DFT results

Formula & System & Method & Result \\
\hline
FeCl2(10-14) & top Fe atom (originally bonded to 5 Cl) carrying 1 acac (the surface has 1 Cl fewer), 1.50 nm² cell & r2SCAN+rVV10 & Bader charge q of the iron atom 1.34 e; combined Bader charge of the ligands -0.66 e; outward relaxation of the Fe atom 0.06 Å; shortest bond distance from the Fe atom to the surface 2.39 Å; number of bonds still linking the Fe atom to the surface 4 \\
zinc-blende GaAs & Fe at an interstitial site (Fe_i) & r²SCAN & net atomic charge of Fe from Bader analysis, defect charge state +2 0.72 e; net atomic charge of Fe from Bader analysis, defect charge state +1 0.55 e; net atomic charge of Fe from Bader analysis, defect charge state 0 0.33 e \\
corundum (Al2O3) & Fe substitutional on Al (FeAl) & r²SCAN & net atomic charge of Fe from Bader analysis, defect charge state +2 1.98 e; net atomic charge of Fe from Bader analysis, defect charge state +1 1.83 e; net atomic charge of Fe from Bader analysis, defect charge state 0 1.87 e; net atomic charge of Fe from Bader analysis, defect charge state -1 1.41 e; net atomic charge of Fe from Bader analysis, defect charge state -2 0.81 e \\
monoclinic HfO2 & Fe at an interstitial site (Fe_i) & r²SCAN & net atomic charge of Fe from Bader analysis, defect charge state +4 1.76 e; net atomic charge of Fe from Bader analysis, defect charge state +3 1.50 e; net atomic charge of Fe from Bader analysis, defect charge state 0 0.58 e; net atomic charge of Fe from Bader analysis, defect charge state -1 0.23 e; net atomic charge of Fe from Bader analysis, defect charge state -2 -0.09 e \\